DFT results

r2SCAN+rVV10 run on La-substituted polar orthorhombic ZrO₂ with La on 12.5% of cation sites and 3.12% of the O sites vacant to compensate it, (001) film, biaxial strain ε = 0%, one quasi-random cation arrangement in a Zr₂₈La₄O₆₂ cell (remark: the polar phase is strongly distorted) finished: mean polar off-site displacement of the anion sublattice from fluorite = 0.180 angstrom